gaseous Mn(EtCp)(OH)⁻, anion of: (ethylcyclopentadienyl)(hydroxo)manganese by ωB97M-V//ωB97X-D3(BJ) (remark: spin-contaminated) -> 2S+1 (ground state) 5
gaseous CrCp(CO)(NO)⁻, anion of: carbonyl(cyclopentadienyl)(nitrosyl)chromium by ωB97M-V//ωB97X-D3(BJ) (remark: spin-contaminated) -> 2S+1 (ground state) 2
gaseous W(CO)5(NMe3)⁻, anion of: pentacarbonyl(trimethylamine)tungsten by ωB97M-V//ωB97X-D3(BJ) -> 2S+1 (ground state) 2
gaseous Ir(OOH)F5 by ωB97M-V//ωB97X-D3(BJ) (remark: spin-contaminated) -> multiplicity of the electronic ground state 2